DFT results

Calculations on RaMn(CO3)F2 (P63/m) with r2SCAN+U shifted to the HSE06 gap yield a refractive index at 589 nm (across c) of 1.71 and a refractive index at 589 nm (along c) of 1.62.
With r2SCAN meta-GGA, we obtain for Ag5Zn2Ga5 (C2/m) a colour CIELAB (L*) of 90, a colour CIELAB (a*) of 0.00, a colour CIELAB (b*) of 2 and a colour CIELAB (C*) of 2.
With r2SCAN+rVV10 shifted to the HSE06 gap, we obtain for Na2HgSe2 (I4/mmm) a refractive index at long wavelengths of 2.14, an electronic permittivity of 4.59, a refractive index at 589 nm of 2.30, a birefringence at long wavelengths of 0.667, a birefringence at 589 nm of 0.790 and an onset of direct absorption at 1 per μm of 2.53 eV.
Calculations on cubic Laves phase PuNi2 with r2SCAN meta-GGA yield an electrons per atom (filled shells, Pu 6d) of 2.7, a band centre from the Fermi level (filled shells, Pu 6d) of -2.99 eV, an electrons per atom (filled shells, Pu 5f) of 5.4, a band centre from the Fermi level (filled shells, Pu 5f) of -1.17 eV, an electrons per atom (filled shells, Ni 3d) of 8.8 and a band centre from the Fermi level (filled shells, Ni 3d) of -1.97 eV.
Calculations on Hf2Fe5AlB2 (P4/mbm) with r2SCAN meta-GGA yield a calculated band gap with spin-orbit coupling of 0.00 eV.
With r2SCAN meta-GGA, we obtain for Ca2MgAu4Sn3 (P-4m2) a states at the Fermi level of 0.41 per eV per atom.
With r2SCAN+U, we obtain for MnV3(PO4)6 (P1) an other spins edge below the valence band top of 0.97 eV and an other spins edge above the conduction band bottom of 0.16 eV.
With r2SCAN+rVV10, we obtain for K2NaTlBr6 (P21/c) a volume of 31.5 Å³ per atom.
Calculations on Cs2VIBr5 (I4mm) with r2SCAN+U+rVV10 yield a nearest neighbours (V–Br) of 2.48 Å, a nearest neighbours (V–I) of 2.75 Å and a nearest neighbours (Cs–Br) of 3.79 Å.
With r2SCAN+U, we obtain for NaFeF6 (P42nm) a magnetisation of 0.30 T.
Calculations on La2C2O (C2/c) with r2SCAN meta-GGA yield a states at the Fermi level per eV per atom of its element (La 5d) of 0.37, a states at the Fermi level per eV per atom of its element (La 4f) of 0.079, a states at the Fermi level per eV per atom of its element (C 2p) of 0.26 and a states at the Fermi level per eV per atom of its element (O 2p) of 0.041.
Calculations on La2MnGe3 (Fmmm) with r2SCAN meta-GGA yield a states at the Fermi level per eV per atom of its element (La 5d) of 0.47, a states at the Fermi level per eV per atom of its element (La 4f) of 0.095, a states at the Fermi level per eV per atom of its element (Mn 3d) of 0.70, a states at the Fermi level per eV per atom of its element (Ge 4s) of 0.030 and a states at the Fermi level per eV per atom of its element (Ge 4p) of 0.15.
Calculations on Y4Te3S (Cmmm) with r2SCAN+rVV10 yield a resistivity times mean free path along worst axis of 69.0 ×10⁻¹⁶ Ω m².
With r2SCAN meta-GGA, we obtain for Y5RhSe4 (I4/mmm) an interband ε2 (0.5 eV) of 44, an interband ε2 (0.75 eV) of 34, an interband ε2 (1 eV) of 18, an interband ε2 (1.25 eV) of 8.5, an interband ε2 (1.5 eV) of 4.9 and an interband ε2 (2 eV) of 4.7.
With r2SCAN+U+rVV10, we obtain for Cs3NaMn2I9 (P-3m1) a site moments (Mn) of 4.46 μB.
With r2SCAN meta-GGA, we obtain for potassium silver nitrate (KAg(NO3)2) (P21/c) a hole mass (along b) of 6.2 m_e and a hole mass (at 2° from a) of 13 m_e.
With r2SCAN meta-GGA, we obtain for Cs2Pa3NpO12 (R-3m) a field gradient Vzz (Cs) of 0.88 ×10²¹ V/m², a field gradient's asymmetry (Cs) of 0.00, a quadrupole coupling size (Cs) of 0.073 MHz, a highest NQR line (Cs) of 0.016 MHz, a field gradient Vzz (Pa) of 18.8 ×10²¹ V/m² and a field gradient's asymmetry (Pa) of 0.44.
With r2SCAN meta-GGA, we obtain for Y6GaS4 (Cmcm) an electrons per atom (filled shells, Y 4d) of 2.1, a band centre from the Fermi level (filled shells, Y 4d) of -3.05 eV, an electrons per atom (filled shells, Ga 4s) of 1.2, a band centre from the Fermi level (filled shells, Ga 4s) of -6.18 eV, an electrons per atom (filled shells, Ga 4p) of 2.6 and a band centre from the Fermi level (filled shells, Ga 4p) of -1.63 eV.
Calculations on TiFe3Co4 (Pmmm) with r2SCAN meta-GGA yield a colour CIELAB (L*) of 80, a colour CIELAB (a*) of 0.00, a colour CIELAB (b*) of 0.00 and a colour CIELAB (C*) of 1.
With r2SCAN+rVV10, we obtain for C26H14Cl2N2O4 (P-1) an elastic constant (C44) of 16.1 GPa, an elastic constant (C55) of 5.8 GPa, an elastic constant (C66) of 5.0 GPa, an elastic constant (C14) of -0.8 GPa, an elastic constant (C15) of -1.3 GPa and an elastic constant (C16) of 1.6 GPa.
Calculations on the 99Ru Mössbauer spectrum of TbRu3B2 (P6/mmm) with r2SCAN meta-GGA yield an isomer shift against Ru metal (Ru) of -0.17 mm/s, a quadrupole coupling (Ru) of -0.52 mm/s, a field gradient Vzz (Ru) of -6.70 ×10²¹ V/m² and a field gradient's asymmetry (Ru) of 0.81.
Calculations on Cs2I3O8(IO3) (P63) with r2SCAN meta-GGA yield a nearest neighbours (I–O) of 1.79 Å and a nearest neighbours (Cs–O) of 3.18 Å.
With r2SCAN meta-GGA, we obtain for InTaS2 (P63/mmc) a colour CIELAB (L*) of 65, a colour CIELAB (a*) of 7, a colour CIELAB (b*) of 7 and a colour CIELAB (C*) of 10.
With r2SCAN meta-GGA, we obtain for Zr4CoSi (P4/mcc) an interband ε2 (3 eV) of 15 and an interband ε2 (5 eV) of 8.5.